Computed values

When the 16 O atoms (those within 4 Å of the defect) at an O vacancy holding two H (charge 0; as two H on metals; the missing O was bonded to 2 In, 1 Ga and 1 Zn; nearest metals In at 2.0 Å, Ga at 2.3 Å, In at 2.5 Å, Zn at 2.5 Å and Zn at 3.4 Å) in reduced-density amorphous InGaZnO4 (ρ = 4.75 g cm⁻³) is calculated with r2SCAN (remark: not checked against measurements; a learned potential made the glass), the initial-state contribution to the mean oxygen 1s binding-energy shift from the same atoms in the absence of the defect is 0.00 eV.
We ran RPBE on the hcp Ru(0001) / CsCl-type NiAl(110) junction (listed from the bottom up, matched at 13:7 surface cells, strained by up to 1.1%, close-packed rows parallel) (remark: the same calculation in r2SCAN missed its lab check; an idealized interface) and found that its work of adhesion of NiAl on Ru is 3.41 J/m^2.
We ran r2SCAN on an Al-on-Y substitution adjacent to a Zr-on-Y substitution in cubic Y2O3 (charge -1, C1 symmetry, local vibrational mode: the only one found about its light atoms, mainly a stretch of O-Al) (remark: the structure may be metastable in r2SCAN) and found that its mode kinetic energy fraction on O at 1.82 Å from the defect's Al is 0.47, its fraction of the mode's kinetic energy localized on the defect's Al atom is 0.23, its mode kinetic energy fraction on O at 1.85 Å from the defect's Al is 0.03 and its angle of the mode eigenvector to a ⟨110⟩ axis at the defect's aluminum atom is 20 degrees.
When the gas-phase ion-pair formation e⁻ + Mo(NtBu)(OH) → Mo(NtBu)⁺ + OH⁻ + e⁻ is calculated with ωB97M-V//ωB97X-D3(BJ) (remark: not checked against measurements), the thermodynamic threshold (T = 0 K) is 9.31 eV.
We ran r2SCAN + Boltzmann transport with a constant mean free path on Ir4Si5 [P21/m, no. 11] (at the r2SCAN equilibrium geometry, lattice constants ordered b < a < c) (remark: this method missed its lab check; so anisotropic that a polycrystal's value can lie far from the mean) and found that its directional mean of the ordinary Hall coefficient for ωcτ ≪ 1 at 295 K (RH < 0 for electrons) is -4.13 ×10⁻¹⁰ m³/C.
We ran vdW-DF2 on ZrCp(NMe2)3 adsorbed on Ir(111), with a quarter layer of O in fcc hollows (2×2) (coverage 0.98 per nm², intact) and found that its shortest interfacial H-Ir bond, adsorbate H to substrate Ir is 2.00 Å.
When the I⁻ + GeCl3⁺ ion-pair channel of gas-phase GeCl3I under electron impact is calculated with r2SCAN-D4//ωB97X-D3(BJ) (remark: not checked against measurements), the thermodynamic threshold (T = 0 K) is 8.02 eV.
We ran LDA on r2SCAN+rVV10 geometries on an unsupported 3-cation-layer HfO2 (101) slab cleaved from the centrosymmetric orthorhombic Pbcn phase (indices defined for lattice constants 4.9, 5.7, 5.2 Å, nothing adsorbed) (remark: not checked against measurements) and found that its parent bulk phase energy with the monoclinic (P21/c) bulk set to zero is 184.9 meV per cation.